Relaxed structures from a DFT study of CO adsorbed on Hf/N-terminated HfN(100)

They can include metastable forms and reference structures, such as a clean host or a free molecule. Learned potentials proposed many of the starting structures, and made any amorphous part.

A slab (CHf40N40O), relaxed in rev-vdW-DF2 with the first 40 atoms held:
82
Lattice="10.1277 0 0 0 10.1277 0 0 0 22.5" pbc="T T F"
N 0.01 0 6
Hf 5.074 0 6
N 3.048 1.013 6
Hf 8.112 1.013 6
Hf 1.023 2.026 6
N 6.087 2.026 6
Hf 4.061 3.038 6
N 9.125 3.038 6
N 2.035 4.051 6
Hf 7.099 4.051 6
Hf 0.01 5.064 6
N 5.074 5.064 6
Hf 3.048 6.077 6
N 8.112 6.077 6
N 1.023 7.089 6
Hf 6.087 7.089 6
N 4.061 8.102 6
Hf 9.125 8.102 6
Hf 2.035 9.115 6
N 7.099 9.115 6
Hf 0.01 0 8.265
N 5.074 0 8.265
Hf 3.048 1.013 8.265
N 8.112 1.013 8.265
N 1.023 2.026 8.265
Hf 6.087 2.026 8.265
N 4.061 3.038 8.265
Hf 9.125 3.038 8.265
Hf 2.035 4.051 8.265
N 7.099 4.051 8.265
N 0.01 5.064 8.265
Hf 5.074 5.064 8.265
N 3.048 6.077 8.265
Hf 8.112 6.077 8.265
Hf 1.023 7.089 8.265
N 6.087 7.089 8.265
Hf 4.061 8.102 8.265
N 9.125 8.102 8.265
N 2.035 9.115 8.265
Hf 7.099 9.115 8.265
Hf 5.087 0.025 10.543
Hf 8.088 1.026 10.543
Hf 1.023 2.026 10.523
N 6.087 2.026 10.521
Hf 4.086 3.026 10.543
Hf 7.087 4.026 10.543
Hf 0.007 5.068 10.524
Hf 3.044 6.074 10.524
N 1.023 7.09 10.546
Hf 6.087 7.09 10.523
Hf 9.129 8.105 10.524
Hf 2.039 9.111 10.524
N 0.005 0.006 10.558
N 3.05 1.013 10.566
N 9.123 3.039 10.566
N 2.041 4.045 10.558
N 5.074 5.062 10.566
N 8.106 6.072 10.558
N 4.067 8.107 10.558
N 7.1 9.117 10.566
Hf 3.048 1.012 12.72
Hf 9.126 3.039 12.72
Hf 2.032 4.054 12.708
Hf 5.073 5.065 12.72
Hf 8.115 6.08 12.708
Hf 1.023 7.09 12.706
Hf 4.058 8.099 12.708
Hf 7.101 9.114 12.72
Hf 0.014 10.125 12.708
N 8.15 0.996 12.823
N 1.023 2.026 12.846
Hf 6.087 2.026 12.835
N 4.023 3.055 12.823
N 7.116 4.089 12.823
N 0.006 5.065 12.849
N 3.047 6.073 12.85
N 6.087 7.09 12.846
N 9.126 8.107 12.85
N 2.04 9.114 12.85
N 5.057 10.09 12.823
C 6.082 2.033 15.071
O 6.078 2.039 16.233

A slab (CHf40N40O), relaxed in rev-vdW-DF2 with the first 40 atoms held:
82
Lattice="10.1277 0 0 0 10.1277 0 0 0 22.5" pbc="T T F"
N 0.01 0 6
Hf 5.074 0 6
N 3.048 1.013 6
Hf 8.112 1.013 6
Hf 1.023 2.026 6
N 6.087 2.026 6
Hf 4.061 3.038 6
N 9.125 3.038 6
N 2.035 4.051 6
Hf 7.099 4.051 6
Hf 0.01 5.064 6
N 5.074 5.064 6
Hf 3.048 6.077 6
N 8.112 6.077 6
N 1.023 7.089 6
Hf 6.087 7.089 6
N 4.061 8.102 6
Hf 9.125 8.102 6
Hf 2.035 9.115 6
N 7.099 9.115 6
Hf 0.01 0 8.265
N 5.074 0 8.265
Hf 3.048 1.013 8.265
N 8.112 1.013 8.265
N 1.023 2.026 8.265
Hf 6.087 2.026 8.265
N 4.061 3.038 8.265
Hf 9.125 3.038 8.265
Hf 2.035 4.051 8.265
N 7.099 4.051 8.265
N 0.01 5.064 8.265
Hf 5.074 5.064 8.265
N 3.048 6.077 8.265
Hf 8.112 6.077 8.265
Hf 1.023 7.089 8.265
N 6.087 7.089 8.265
Hf 4.061 8.102 8.265
N 9.125 8.102 8.265
N 2.035 9.115 8.265
Hf 7.099 9.115 8.265
Hf 5.09 0.019 10.529
Hf 8.111 1.046 10.535
Hf 1.005 2.038 10.533
Hf 4.079 3.027 10.531
Hf 7.117 4.021 10.537
Hf 10.123 5.044 10.53
Hf 3.034 6.08 10.526
N 1.01 7.083 10.549
Hf 6.081 7.087 10.515
N 4.073 8.109 10.547
Hf 9.128 8.1 10.519
Hf 2.045 9.115 10.532
N 0.011 0.002 10.568
N 3.046 1.014 10.568
N 6.078 2.023 10.577
N 9.136 3.04 10.556
N 2.041 4.05 10.567
N 5.071 5.063 10.559
N 8.108 6.072 10.57
N 7.104 9.116 10.559
Hf 3.07 1.008 12.714
Hf 2.016 4.058 12.714
Hf 5.057 5.073 12.704
Hf 8.117 6.078 12.715
Hf 1.036 7.1 12.7
Hf 4.044 8.095 12.697
Hf 7.09 9.106 12.704
Hf 0.022 10.117 12.715
N 5.08 -0.001 12.828
N 8.131 0.894 12.752
N 1.047 2.023 12.827
N 4.053 3.039 12.828
N 7.038 4.154 12.754
N 0.015 5.073 12.826
N 6.083 7.09 12.838
N 9.123 8.095 12.843
Hf 6.174 2.056 12.861
Hf 9.055 3.012 12.87
N 3.039 6.071 12.854
N 2.042 9.126 12.863
C 7.815 2.597 14.615
O 6.756 2.246 15.118

A slab (CHf40N40O), relaxed in rev-vdW-DF2 with the first 40 atoms held:
82
Lattice="10.1277 0 0 0 10.1277 0 0 0 22.5" pbc="T T F"
N 0.01 0 6
Hf 5.074 0 6
N 3.048 1.013 6
Hf 8.112 1.013 6
Hf 1.023 2.026 6
N 6.087 2.026 6
Hf 4.061 3.038 6
N 9.125 3.038 6
N 2.035 4.051 6
Hf 7.099 4.051 6
Hf 0.01 5.064 6
N 5.074 5.064 6
Hf 3.048 6.077 6
N 8.112 6.077 6
N 1.023 7.089 6
Hf 6.087 7.089 6
N 4.061 8.102 6
Hf 9.125 8.102 6
Hf 2.035 9.115 6
N 7.099 9.115 6
Hf 0.01 0 8.265
N 5.074 0 8.265
Hf 3.048 1.013 8.265
N 8.112 1.013 8.265
N 1.023 2.026 8.265
Hf 6.087 2.026 8.265
N 4.061 3.038 8.265
Hf 9.125 3.038 8.265
Hf 2.035 4.051 8.265
N 7.099 4.051 8.265
N 0.01 5.064 8.265
Hf 5.074 5.064 8.265
N 3.048 6.077 8.265
Hf 8.112 6.077 8.265
Hf 1.023 7.089 8.265
N 6.087 7.089 8.265
Hf 4.061 8.102 8.265
N 9.125 8.102 8.265
N 2.035 9.115 8.265
Hf 7.099 9.115 8.265
Hf 5.071 0.002 10.519
N 3.061 1.019 10.549
Hf 8.118 1.015 10.515
Hf 1.037 2.023 10.526
Hf 4.075 3.058 10.53
Hf 7.082 4.082 10.537
Hf 10.119 5.075 10.531
Hf 3.066 6.064 10.533
Hf 6.088 7.056 10.535
Hf 9.109 8.084 10.529
Hf 2.026 9.115 10.532
N 10.126 10.121 10.547
N 6.091 2.03 10.57
N 9.128 3.039 10.559
N 2.03 4.052 10.567
N 5.062 5.062 10.556
N 8.121 6.079 10.577
N 1.025 7.088 10.568
N 4.06 8.101 10.568
N 7.095 9.114 10.559
Hf 0.027 0.008 12.698
Hf 3.035 1.002 12.7
Hf 6.082 2.024 12.715
Hf 9.142 3.029 12.704
Hf 2.055 4.045 12.714
Hf 1.001 7.094 12.714
Hf 4.049 8.113 12.715
Hf 7.109 9.124 12.704
N 5.076 0.007 12.843
N 8.116 1.012 12.838
N 4.056 3.029 12.827
N 7.161 3.949 12.754
N 0.018 5.063 12.828
N 3.024 6.079 12.828
N 6.068 7.207 12.752
N 9.119 8.103 12.828
N 1.032 2.031 12.854
Hf 5.144 5.09 12.87
Hf 8.025 6.046 12.861
N 2.029 9.104 12.863
C 6.384 5.505 14.616
O 7.442 5.856 15.118
